PBE+D3(BJ) run on Re2S3Te (P3m1, no. 156) finished: crystal density = 8.855 g/cm³, mean nearest-neighbour (NN) spacing = 2.445 Å, a-axis lattice constant = 3.227 Å, lattice constant c = 12.40 Å, mean distance between the rhenium site and the 6 closest atoms = 2.483 Å
DFT (r2SCAN) run on CoCdCr4O8 (F-43m, no. 216) (remark: not the ground state) finished: crystal density = 5.481 g/cm³, mean nearest-neighbour (NN) spacing = 2.000 Å, a-axis lattice constant = 8.503 Å, mean distance between the cadmium site and the 4 closest atoms = 2.114 Å